Simulation summary

rSCAN predicts that tetragonal Al6P5As (P-4m2) (+1.6% uniaxial deformation along [001], cell otherwise fixed) has a calculated Eg (direct) of 1.879 eV.